DFT results

Crystal; Space group; Case; Functional; κL ∥ a (within one 100 nm grain) [W/(m K)]; Lattice contribution to the thermal conductivity along b within one grain of size 100 nm [W/(m K)]; Lattice thermal conductivity along the c axis within a single 100 nm grain [W/(m K)]
YAuO3; P21/m; at 300 K; DFT (r2SCAN); 6.0; 13; 8.3
rhombohedral La2MgSiO6; R-3, No. 148; temp. 300 K; DFT (r2SCAN); 4.4; 4.4; 5.1
Sc2WO6; P321; at 300 K; DFT (r2SCAN); 2.7; 2.7; 2.9
hexagonal Ba2Ag2AsP; P-6m2, No. 187; temp. 300 K; r²SCAN+rVV10; 2.4; 2.4; 2.0
tetragonal Cu2BeSiS4; I-42m, No. 121; temp. 600 K; DFT (r2SCAN); 3.2; 3.2; 2.0
trigonal SrSnTeO6; P312, No. 149; temp. 300 K; DFT (r2SCAN); 6.5; 6.5; 3.0
braunite Mn7SiO12; -; temp. 300 K; r²SCAN+U; 2.3; 2.3; 2.5
monoclinic indium iridium oxide InIrO4; P2/c, No. 13; temp. 600 K; DFT (r2SCAN); 3.9; 3.8; 5.8